Relaxed structures from a DFT study of Si2Cl6 adsorbed on Si-terminated TaSi2(10-12) precovered with 6.5 CH3O per nm²

They can include metastable forms and reference structures, such as a clean host or a free molecule. Learned potentials proposed many of the starting structures, and made any amorphous part.

A slab (C10Cl6H30O10Si62Ta27), relaxed in rev-vdW-DF2 with the first 45 atoms held:
145
Lattice="14.3049 0 0 -4.6427 10.6756 0 0 0 30" pbc="T T F"
Si 10.787 1.638 6
Si 6.519 2.264 6.038
Si -0.298 5.197 6
Si 9.74 5.822 6.038
Si 2.923 8.755 6
Si -1.344 9.381 6.038
Si 13.721 0.529 6.488
Si 2.636 4.087 6.488
Si 5.857 7.646 6.488
Ta 8.317 0.564 6.88
Si 4.068 1.101 6.86
Ta 11.538 4.123 6.88
Si 7.289 4.66 6.86
Ta 0.454 7.681 6.88
Si 10.509 8.218 6.86
Ta 0.257 3.004 7.31
Ta 3.478 6.563 7.31
Ta 6.698 10.121 7.31
Ta 1.67 0.107 7.74
Ta 4.891 3.665 7.74
Ta 8.112 7.224 7.74
Si 9.069 3.049 7.759
Si -2.015 6.607 7.759
Si 1.205 10.166 7.759
Si 12.182 1.921 8.132
Si 1.098 5.48 8.132
Si 4.319 9.038 8.132
Si 6.761 2.045 8.581
Si 2.493 2.671 8.62
Si 9.981 5.604 8.581
Si 5.714 6.229 8.62
Si -1.103 9.162 8.581
Si 8.935 9.788 8.62
Si 9.695 0.936 9.069
Si -1.389 4.494 9.069
Si 1.831 8.053 9.069
Si 0.042 1.508 9.442
Si 3.263 5.067 9.442
Si 6.483 8.625 9.442
Ta 4.291 0.971 9.461
Ta 7.512 4.53 9.461
Ta 10.733 8.088 9.461
Ta 10.536 3.411 9.891
Ta -0.548 6.97 9.891
Ta 2.672 10.528 9.891
Ta 11.951 0.526 10.286
Si 5.056 3.459 10.317
Ta 0.862 4.078 10.271
Si 8.277 7.009 10.325
Ta 4.096 7.641 10.294
Si -2.805 10.569 10.325
Si 8.18 2.319 10.69
Si 11.396 5.878 10.687
Si 0.309 9.433 10.696
Si 12.776 3.089 11.141
Si 1.699 6.643 11.14
Si 4.917 10.198 11.134
Si 9.12 9.575 11.228
Si 2.677 2.452 11.25
Si 5.889 6.02 11.321
Si 5.612 1.382 11.775
Si 8.868 4.911 11.761
Si -2.2 8.48 11.757
Ta 0.243 1.421 11.987
Ta 3.466 4.942 11.986
Ta 6.71 8.541 11.982
Si 2.525 8.978 12.137
Si 10.359 1.884 12.158
Si -0.693 5.422 12.157
Ta 3.298 0.248 12.448
Ta 6.542 3.779 12.412
Ta 9.758 7.373 12.411
Ta 7.931 0.821 12.793
Ta 11.144 4.383 12.81
Ta 0.077 7.931 12.823
Si 12.162 0.349 12.895
Si 1.088 3.861 12.877
Si 4.328 7.443 12.922
Si -3.701 9.921 13.148
Si 4.187 2.894 13.331
Si 7.402 6.381 13.286
Si -2.244 6.672 13.5
Si 0.976 10.226 13.483
Si 8.802 3.141 13.552
Si 12.959 2.709 13.735
Si 1.893 6.233 13.743
Si 5.144 9.882 13.715
O 3.459 1.637 14.287
O 9.982 8.754 14.288
O 5.48 3.427 14.416
O 6.602 0.397 14.647
O 9.936 3.887 14.645
O -1.217 7.431 14.68
O 7.187 6.003 14.917
H 8.081 9.093 15.095
H 1.565 1.692 15.164
C 2.622 1.809 15.448
O -0.927 2.427 15.364
O 2.216 5.795 15.354
C 9.128 8.993 15.422
O 5.529 9.639 15.355
H 5.177 6.043 15.494
H -1.903 9.211 15.527
C 5.872 3.068 15.743
H 9.435 5.61 15.701
H 6.958 2.886 15.762
H 0.441 3.954 15.799
C 6.156 6.464 15.79
H 6.083 7.562 15.79
C -1.585 8.2 15.83
H 2.908 9.6 15.802
H 2.779 2.813 15.875
C 9.779 4.582 15.883
H 9.448 9.915 15.935
C 2.322 10.524 15.924
H 11.54 0.395 16.032
H 9.847 0.946 15.978
H 5.348 2.155 16.057
H -1.264 4.352 16.145
H 1.409 7.576 16.106
H 9.221 8.129 16.097
C 10.494 0.072 16.188
H 2.902 1.04 16.186
C -0.517 3.535 16.162
H 5.624 3.895 16.425
H 10.759 4.588 16.385
C 1.873 6.633 16.448
H -2.406 7.695 16.365
H 7.574 0.596 16.45
H 9.035 4.059 16.506
H -0.705 8.273 16.486
H 1.406 10.316 16.503
H 6.401 6.113 16.806
H 2.782 6.878 17.025
H 1.162 6.109 17.112
H -0.389 3.186 17.198
H 5.717 10.441 17.237
Cl 11.36 2.376 18.514
Cl 8.898 6.513 18.617
Cl 8.09 2.796 19.075
Cl -2.135 6.019 19.069
Si 9.979 3.237 19.747
Si 10.299 5.578 19.784
Cl 10.204 2.491 21.64
Cl 10.129 6.27 21.703

A slab (C10Cl6H30O10Si62Ta27), relaxed in rev-vdW-DF2 with the first 45 atoms held:
145
Lattice="14.3049 0 0 -4.6427 10.6756 0 0 0 30" pbc="T T F"
Si 10.787 1.638 6
Si 6.519 2.264 6.038
Si -0.298 5.197 6
Si 9.74 5.822 6.038
Si 2.923 8.755 6
Si -1.344 9.381 6.038
Si 13.721 0.529 6.488
Si 2.636 4.087 6.488
Si 5.857 7.646 6.488
Ta 8.317 0.564 6.88
Si 4.068 1.101 6.86
Ta 11.538 4.123 6.88
Si 7.289 4.66 6.86
Ta 0.454 7.681 6.88
Si 10.509 8.218 6.86
Ta 0.257 3.004 7.31
Ta 3.478 6.563 7.31
Ta 6.698 10.121 7.31
Ta 1.67 0.107 7.74
Ta 4.891 3.665 7.74
Ta 8.112 7.224 7.74
Si 9.069 3.049 7.759
Si -2.015 6.607 7.759
Si 1.205 10.166 7.759
Si 12.182 1.921 8.132
Si 1.098 5.48 8.132
Si 4.319 9.038 8.132
Si 6.761 2.045 8.581
Si 2.493 2.671 8.62
Si 9.981 5.604 8.581
Si 5.714 6.229 8.62
Si -1.103 9.162 8.581
Si 8.935 9.788 8.62
Si 9.695 0.936 9.069
Si -1.389 4.494 9.069
Si 1.831 8.053 9.069
Si 0.042 1.508 9.442
Si 3.263 5.067 9.442
Si 6.483 8.625 9.442
Ta 4.291 0.971 9.461
Ta 7.512 4.53 9.461
Ta 10.733 8.088 9.461
Ta 10.536 3.411 9.891
Ta -0.548 6.97 9.891
Ta 2.672 10.528 9.891
Ta 11.95 0.525 10.284
Si 5.053 3.46 10.313
Ta 0.862 4.079 10.273
Si 8.276 7.011 10.323
Ta 4.096 7.641 10.296
Si -2.805 10.57 10.325
Si 8.181 2.317 10.688
Si 11.398 5.878 10.687
Si 0.309 9.433 10.695
Si 12.774 3.09 11.141
Si 1.701 6.643 11.141
Si 4.917 10.196 11.136
Si 9.121 9.576 11.226
Si 2.675 2.454 11.253
Si 5.887 6.024 11.328
Si 5.613 1.382 11.772
Si 8.871 4.913 11.751
Si -2.199 8.483 11.754
Ta 0.24 1.422 11.989
Ta 3.466 4.941 11.989
Ta 6.712 8.539 11.985
Si 2.527 8.975 12.139
Si 10.363 1.884 12.16
Si -0.696 5.423 12.156
Ta 3.298 0.25 12.447
Ta 6.542 3.78 12.397
Ta 9.762 7.377 12.403
Ta 7.932 0.82 12.795
Ta 11.142 4.389 12.813
Ta 0.077 7.931 12.819
Si 12.166 0.344 12.89
Si 1.08 3.86 12.882
Si 4.329 7.442 12.931
Si -3.703 9.922 13.15
Si 4.195 2.892 13.331
Si 7.42 6.371 13.29
Si 8.796 3.143 13.539
Si -2.242 6.679 13.499
Si 0.973 10.225 13.474
Si 12.952 2.715 13.736
Si 1.873 6.212 13.742
Si 5.153 9.891 13.723
O 3.465 1.636 14.287
O 9.985 8.743 14.284
O 5.497 3.431 14.406
O 6.598 0.386 14.643
O 9.863 3.99 14.612
O -1.215 7.438 14.68
O 7.244 5.998 14.929
H 1.555 1.695 15.133
H 8.098 9.145 15.094
C 2.607 1.819 15.432
O -0.964 2.396 15.362
O 2.181 5.8 15.365
C 9.131 8.955 15.423
O 5.543 9.677 15.369
H 5.245 6.027 15.545
H -1.918 9.215 15.521
H 6.995 2.664 15.618
C 5.966 3.047 15.7
H 2.754 2.826 15.85
C 6.22 6.479 15.803
H 6.124 7.575 15.756
C -1.577 8.212 15.827
H 2.875 9.55 15.768
C 2.316 10.486 15.909
H 11.544 0.462 16.008
H 9.842 0.99 15.951
C 9.842 4.296 16.006
H 1.358 7.599 16.049
H 9.155 8.038 16.031
H 9.503 9.815 16.003
H 5.32 2.261 16.119
H 0.334 3.88 16.064
H -1.396 4.319 16.098
C 10.503 0.13 16.177
H 2.878 1.059 16.183
C -0.684 3.484 16.241
H 10.404 5.231 16.154
H 8.804 4.442 16.335
H 7.594 0.534 16.438
H 5.954 3.93 16.354
C 1.911 6.716 16.416
H -2.381 7.7 16.381
H -0.688 8.307 16.468
H 1.401 10.3 16.497
H 10.324 3.482 16.573
H 6.492 6.184 16.83
H 2.858 7.063 16.868
H 1.307 6.216 17.194
H 5.737 10.522 17.235
H -0.757 3.119 17.277
Cl 3.655 4.302 18.248
Cl 7.863 2.531 18.652
Cl 4.238 1.091 19.015
Si 4.422 3.034 19.654
Cl 7.026 5.504 19.924
Si 6.697 3.486 20.041
Cl 3.392 3.271 21.409
Cl 7.209 2.81 21.905

A slab (C10Cl6H30O10Si62Ta27), relaxed in rev-vdW-DF2 with the first 45 atoms held:
145
Lattice="14.3049 0 0 -4.6427 10.6756 0 0 0 30" pbc="T T F"
Si 10.787 1.638 6
Si 6.519 2.264 6.038
Si -0.298 5.197 6
Si 9.74 5.822 6.038
Si 2.923 8.755 6
Si -1.344 9.381 6.038
Si 13.721 0.529 6.488
Si 2.636 4.087 6.488
Si 5.857 7.646 6.488
Ta 8.317 0.564 6.88
Si 4.068 1.101 6.86
Ta 11.538 4.123 6.88
Si 7.289 4.66 6.86
Ta 0.454 7.681 6.88
Si 10.509 8.218 6.86
Ta 0.257 3.004 7.31
Ta 3.478 6.563 7.31
Ta 6.698 10.121 7.31
Ta 1.67 0.107 7.74
Ta 4.891 3.665 7.74
Ta 8.112 7.224 7.74
Si 9.069 3.049 7.759
Si -2.015 6.607 7.759
Si 1.205 10.166 7.759
Si 12.182 1.921 8.132
Si 1.098 5.48 8.132
Si 4.319 9.038 8.132
Si 6.761 2.045 8.581
Si 2.493 2.671 8.62
Si 9.981 5.604 8.581
Si 5.714 6.229 8.62
Si -1.103 9.162 8.581
Si 8.935 9.788 8.62
Si 9.695 0.936 9.069
Si -1.389 4.494 9.069
Si 1.831 8.053 9.069
Si 0.042 1.508 9.442
Si 3.263 5.067 9.442
Si 6.483 8.625 9.442
Ta 4.291 0.971 9.461
Ta 7.512 4.53 9.461
Ta 10.733 8.088 9.461
Ta 10.536 3.411 9.891
Ta -0.548 6.97 9.891
Ta 2.672 10.528 9.891
Ta 11.95 0.525 10.284
Si 5.053 3.46 10.313
Ta 0.862 4.079 10.273
Si 8.276 7.011 10.323
Ta 4.096 7.641 10.296
Si -2.806 10.57 10.324
Si 8.181 2.317 10.688
Si 11.397 5.878 10.687
Si 0.309 9.433 10.695
Si 12.774 3.09 11.142
Si 1.701 6.643 11.141
Si 4.918 10.196 11.137
Si 9.121 9.576 11.226
Si 2.675 2.453 11.252
Si 5.887 6.024 11.328
Si 5.613 1.382 11.771
Si 8.87 4.913 11.751
Si -2.199 8.483 11.754
Ta 0.239 1.422 11.989
Ta 3.465 4.941 11.988
Ta 6.712 8.538 11.986
Si 2.527 8.975 12.139
Si 10.363 1.884 12.16
Si -0.696 5.423 12.155
Ta 3.298 0.249 12.445
Ta 6.541 3.779 12.398
Ta 9.762 7.377 12.403
Ta 7.932 0.82 12.796
Ta 11.141 4.389 12.813
Ta 0.077 7.931 12.819
Si 12.165 0.343 12.891
Si 1.08 3.86 12.882
Si 4.329 7.441 12.931
Si -3.702 9.921 13.149
Si 4.192 2.891 13.329
Si 7.42 6.371 13.291
Si 8.795 3.143 13.54
Si -2.242 6.679 13.499
Si 0.973 10.225 13.475
Si 12.951 2.714 13.736
Si 1.87 6.21 13.742
Si 5.151 9.889 13.723
O 3.461 1.634 14.284
O 9.987 8.743 14.284
O 5.492 3.43 14.406
O 6.598 0.389 14.643
O 9.859 3.994 14.612
O -1.214 7.438 14.68
O 7.246 5.993 14.929
H 1.549 1.681 15.123
H 8.1 9.146 15.095
C 2.598 1.817 15.425
O -0.964 2.396 15.362
O 2.181 5.795 15.365
C 9.134 8.954 15.423
O 5.542 9.672 15.369
H -1.909 9.214 15.527
H 6.988 2.688 15.635
H 5.249 6.032 15.552
C 5.951 3.049 15.704
H 2.735 2.829 15.835
C 6.228 6.479 15.807
H 6.137 7.575 15.762
C -1.573 8.209 15.83
H 2.883 9.562 15.775
C 2.315 10.494 15.911
H 11.542 0.459 16.005
H 9.838 0.982 15.957
C 9.849 4.274 16.011
H 9.156 8.036 16.03
H 9.506 9.812 16.005
H 5.315 2.247 16.11
H 0.34 3.875 16.062
H -1.387 4.322 16.096
H 1.387 7.607 16.05
C 10.503 0.124 16.178
H 2.875 1.066 16.183
C -0.679 3.484 16.24
H 10.421 5.2 16.173
H 8.813 4.424 16.349
H 7.585 0.549 16.442
H 5.911 3.928 16.363
C 1.931 6.718 16.416
H -2.378 7.697 16.382
H -0.683 8.298 16.471
H 1.4 10.301 16.496
H 10.325 3.445 16.562
H 6.501 6.181 16.833
H 2.887 7.054 16.858
H 1.328 6.229 17.2
H 5.742 10.512 17.236
H -0.754 3.12 17.276
Cl 3.55 4.215 18.256
Cl 7.787 2.551 18.685
Cl 4.196 1.005 18.984
Si 4.324 2.943 19.654
Cl 6.85 5.477 19.999
Si 6.579 3.448 20.077
Cl 3.26 3.125 21.395
Cl 7.087 2.755 21.936

A slab (C10Cl6H30O10Si62Ta27), relaxed in rev-vdW-DF2 with the first 45 atoms held:
145
Lattice="14.3049 0 0 -4.6427 10.6756 0 0 0 30" pbc="T T F"
Si 10.787 1.638 6
Si 6.519 2.264 6.038
Si -0.298 5.197 6
Si 9.74 5.822 6.038
Si 2.923 8.755 6
Si -1.344 9.381 6.038
Si 13.721 0.529 6.488
Si 2.636 4.087 6.488
Si 5.857 7.646 6.488
Ta 8.317 0.564 6.88
Si 4.068 1.101 6.86
Ta 11.538 4.123 6.88
Si 7.289 4.66 6.86
Ta 0.454 7.681 6.88
Si 10.509 8.218 6.86
Ta 0.257 3.004 7.31
Ta 3.478 6.563 7.31
Ta 6.698 10.121 7.31
Ta 1.67 0.107 7.74
Ta 4.891 3.665 7.74
Ta 8.112 7.224 7.74
Si 9.069 3.049 7.759
Si -2.015 6.607 7.759
Si 1.205 10.166 7.759
Si 12.182 1.921 8.132
Si 1.098 5.48 8.132
Si 4.319 9.038 8.132
Si 6.761 2.045 8.581
Si 2.493 2.671 8.62
Si 9.981 5.604 8.581
Si 5.714 6.229 8.62
Si -1.103 9.162 8.581
Si 8.935 9.788 8.62
Si 9.695 0.936 9.069
Si -1.389 4.494 9.069
Si 1.831 8.053 9.069
Si 0.042 1.508 9.442
Si 3.263 5.067 9.442
Si 6.483 8.625 9.442
Ta 4.291 0.971 9.461
Ta 7.512 4.53 9.461
Ta 10.733 8.088 9.461
Ta 10.536 3.411 9.891
Ta -0.548 6.97 9.891
Ta 2.672 10.528 9.891
Ta 11.951 0.524 10.284
Si 5.056 3.46 10.316
Ta 0.862 4.08 10.273
Si 8.275 7.009 10.324
Ta 4.096 7.641 10.295
Si -2.805 10.569 10.325
Si 8.181 2.318 10.69
Si 11.396 5.876 10.688
Si 0.309 9.433 10.696
Si 12.774 3.09 11.142
Si 1.7 6.644 11.143
Si 4.917 10.197 11.136
Si 2.676 2.452 11.25
Si 9.122 9.573 11.226
Si 5.887 6.022 11.328
Si 5.613 1.381 11.774
Si 8.87 4.909 11.759
Si -2.2 8.481 11.756
Ta 0.24 1.421 11.99
Ta 3.466 4.944 11.983
Ta 6.712 8.541 11.98
Si 2.523 8.979 12.135
Si 10.363 1.884 12.162
Si -0.695 5.421 12.155
Ta 3.298 0.248 12.448
Ta 6.543 3.777 12.409
Ta 9.759 7.371 12.408
Ta 7.933 0.819 12.794
Ta 11.142 4.386 12.818
Ta 0.077 7.931 12.823
Si 12.166 0.345 12.889
Si 1.085 3.86 12.881
Si 4.323 7.451 12.925
Si -3.703 9.921 13.151
Si 4.19 2.896 13.324
Si 7.406 6.379 13.288
Si -2.243 6.674 13.498
Si 0.976 10.224 13.483
Si 8.8 3.138 13.553
Si 12.965 2.719 13.736
Si 1.874 6.211 13.746
Si 5.164 9.896 13.726
O 3.457 1.642 14.278
O 9.98 8.733 14.271
O 5.475 3.427 14.418
O 6.61 0.39 14.645
O 9.914 3.896 14.65
O -1.219 7.434 14.678
O 7.187 6.059 14.932
H 8.076 9.036 15.087
H 1.575 1.678 15.178
H 5.14 5.901 15.346
C 2.635 1.814 15.447
O -0.962 2.419 15.368
O 2.206 5.756 15.351
C 9.122 8.916 15.41
O 5.562 9.695 15.374
H -1.907 9.199 15.554
C 5.852 3.047 15.744
C 6.05 6.399 15.726
H 5.884 7.488 15.741
H 9.93 1.049 15.848
H 6.945 2.921 15.786
C -1.58 8.185 15.84
H 2.918 9.582 15.781
H 2.78 2.825 15.861
H -1.284 4.422 15.919
C 2.34 10.509 15.915
H 11.594 0.437 16.044
H 5.369 2.1 16.018
C 9.772 4.425 15.974
H 9.142 5.328 15.954
H 9.207 8.015 16.035
H 9.445 9.807 15.971
C 10.527 0.169 16.156
H 2.94 1.057 16.188
C -0.735 3.518 16.247
H 1.427 7.528 16.153
H 0.339 3.775 16.274
H 10.778 4.661 16.348
H 7.605 0.574 16.436
H 5.543 3.838 16.444
C 2.048 6.659 16.436
H -2.395 7.67 16.374
H -0.695 8.255 16.49
H 1.43 10.304 16.504
H 9.308 3.663 16.622
H 6.247 6.049 16.752
H 3.034 7.031 16.769
H 5.677 10.618 17.214
H -1.069 3.237 17.259
H 1.565 6.132 17.276
Cl 0.768 0.736 18.148
Cl 7.32 8.31 18.404
Cl 10.486 7.535 19.146
Si 8.837 8.607 19.739
Si 14.013 0.213 19.819
Cl 12.281 1.307 19.892
Cl 0.835 0.597 21.486
Cl 8.253 7.978 21.599

A slab (C10Cl6H30O10Si62Ta27), relaxed in rev-vdW-DF2 with the first 45 atoms held:
145
Lattice="14.3049 0 0 -4.6427 10.6756 0 0 0 30" pbc="T T F"
Si 10.787 1.638 6
Si 6.519 2.264 6.038
Si -0.298 5.197 6
Si 9.74 5.822 6.038
Si 2.923 8.755 6
Si -1.344 9.381 6.038
Si 13.721 0.529 6.488
Si 2.636 4.087 6.488
Si 5.857 7.646 6.488
Ta 8.317 0.564 6.88
Si 4.068 1.101 6.86
Ta 11.538 4.123 6.88
Si 7.289 4.66 6.86
Ta 0.454 7.681 6.88
Si 10.509 8.218 6.86
Ta 0.257 3.004 7.31
Ta 3.478 6.563 7.31
Ta 6.698 10.121 7.31
Ta 1.67 0.107 7.74
Ta 4.891 3.665 7.74
Ta 8.112 7.224 7.74
Si 9.069 3.049 7.759
Si -2.015 6.607 7.759
Si 1.205 10.166 7.759
Si 12.182 1.921 8.132
Si 1.098 5.48 8.132
Si 4.319 9.038 8.132
Si 6.761 2.045 8.581
Si 2.493 2.671 8.62
Si 9.981 5.604 8.581
Si 5.714 6.229 8.62
Si -1.103 9.162 8.581
Si 8.935 9.788 8.62
Si 9.695 0.936 9.069
Si -1.389 4.494 9.069
Si 1.831 8.053 9.069
Si 0.042 1.508 9.442
Si 3.263 5.067 9.442
Si 6.483 8.625 9.442
Ta 4.291 0.971 9.461
Ta 7.512 4.53 9.461
Ta 10.733 8.088 9.461
Ta 10.536 3.411 9.891
Ta -0.548 6.97 9.891
Ta 2.672 10.528 9.891
Ta 11.95 0.524 10.283
Si 5.055 3.461 10.316
Ta 0.862 4.08 10.274
Si 8.276 7.009 10.324
Ta 4.096 7.641 10.298
Si -2.805 10.569 10.324
Si 8.18 2.319 10.688
Si 11.395 5.876 10.688
Si 0.309 9.433 10.695
Si 12.773 3.088 11.14
Si 1.701 6.645 11.144
Si 4.918 10.196 11.135
Si 9.121 9.574 11.227
Si 2.674 2.453 11.251
Si 5.888 6.022 11.328
Si 5.61 1.383 11.771
Si 8.868 4.91 11.763
Si -2.199 8.481 11.755
Ta 0.24 1.422 11.988
Ta 3.467 4.942 11.985
Ta 6.713 8.54 11.983
Si -0.702 5.424 12.147
Si 2.524 8.976 12.138
Si 10.362 1.884 12.159
Ta 3.297 0.25 12.446
Ta 6.54 3.777 12.409
Ta 9.761 7.374 12.406
Ta 7.93 0.821 12.788
Ta 11.142 4.384 12.818
Ta 0.075 7.929 12.821
Si 12.167 0.349 12.888
Si 1.077 3.866 12.88
Si 4.326 7.444 12.935
Si -3.701 9.921 13.15
Si 4.186 2.89 13.329
Si 7.416 6.379 13.285
Si -2.246 6.674 13.502
Si 0.971 10.226 13.473
Si 8.799 3.133 13.55
Si 12.974 2.728 13.734
Si 1.85 6.191 13.743
Si 5.161 9.898 13.724
O 3.456 1.634 14.288
O 9.993 8.748 14.29
O 5.473 3.425 14.42
O 6.602 0.405 14.627
O 9.909 3.892 14.646
O -1.209 7.43 14.67
O 7.244 6.014 14.926
H 1.531 1.849 15.078
H 8.098 9.101 15.105
O 2.196 5.739 15.348
C 2.578 1.817 15.416
O -0.943 2.413 15.361
C 9.143 8.971 15.429
O 5.565 9.688 15.37
H 5.242 6.002 15.518
H -1.874 9.174 15.6
C 5.854 3.053 15.748
H 2.95 9.586 15.712
H 6.944 2.9 15.782
C 6.207 6.462 15.798
H 6.099 7.558 15.775
H 11.597 0.5 15.875
H 2.829 2.756 15.936
C -1.524 8.16 15.857
C 2.363 10.501 15.876
H 9.889 0.992 16.002
H 5.35 2.122 16.039
H -1.3 4.382 16.009
C 9.786 4.372 15.988
H 9.22 5.315 15.997
H 9.481 9.871 15.968
C 10.587 0.144 16.149
H 2.72 0.959 16.092
H 9.215 8.085 16.078
C -0.674 3.5 16.244
H 0.382 3.817 16.165
H 1.515 7.488 16.286
H 7.627 0.564 16.402
H 5.573 3.862 16.439
H 10.8 4.521 16.384
C 2.293 6.708 16.379
H 3.28 7.208 16.354
H -2.305 7.628 16.425
H -0.608 8.232 16.463
H 1.466 10.271 16.475
H 9.26 3.618 16.598
H 6.471 6.143 16.821
H 5.939 10.526 17.21
H -0.882 3.171 17.274
H 2.177 6.201 17.351
Cl 4.075 0.188 18.487
Cl 3.681 9.096 18.699
Cl 7.606 1.628 19.339
Cl 0.148 7.845 19.722
Si 0.403 9.859 19.991
Si 2.7 10.368 19.964
Cl -0.402 10.425 21.785
Cl 3.455 10.154 21.855
